Computed values

We ran ωB97X-D3(BJ) on gaseous InCl(NH2)2⁻ (doublet, anion of: diamidochloroindium) and found that its indium–chlorine distance is 2.507 Å, its indium–nitrogen distance (centre to ligand) is 2.121 Å, its minimum Cl-In-N angle is 101 °, its widest angle at indium between In–Cl and In–N bonds is 108 ° and its bond angle ∠(N–In–N) is 107 °.

When gaseous InCl3(NHMe2) (name: trichloro(dimethylamine)indium) is calculated with ωB97X-D3(BJ), the indium–chlorine distance (centre to ligand) is 2.324 Å, the indium–nitrogen distance is 2.247 Å, the narrowest Cl–In–Cl angle is 117 °, the ∠(Cl–In–Cl)_max is 118 °, the minimum Cl-In-N angle is 99 ° and the widest angle at indium between In–Cl and In–N bonds is 100 °.

When gaseous InCl2(NC4H8)⁻ (doublet, anion of: dichloro(pyrrolidino)indium) is calculated with ωB97X-D3(BJ), the indium–chlorine distance (centre to ligand) is 2.454 Å, the indium–nitrogen distance is 2.111 Å, the bond angle ∠(Cl–In–Cl) is 110 °, the minimum Cl-In-N angle is 103 ° and the widest angle at indium between In–Cl and In–N bonds is 104 °.